{"compound": "P substituting for W in amorphous WSi₂", "system": "avg. over sites", "method": "r²SCAN", "remark": "not checked against measurements; a learned potential made the glass; sites were chosen for an easy hop of the host's atom", "barrier to hop into a neighbouring W vacancy [eV]": 0.98}
{"compound": "Na substituting for W in amorphous W₃₉Si₂₃N₃₈", "system": "avg. over sites", "method": "PBEsol on r2SCAN geometries", "remark": "not checked against measurements; a learned potential made the glass; only 2 sites gave a value; sites were chosen for an easy hop of the host's atom", "barrier to hop into a neighbouring W vacancy [eV]": 0.59}
{"compound": "Be substituting for W in amorphous W₂C", "system": "avg. over sites", "method": "RPBE on r2SCAN geometries", "remark": "not checked against measurements; a learned potential made the glass; sites were chosen for an easy hop of the host's atom", "barrier to hop into a neighbouring W vacancy [eV]": 0.34}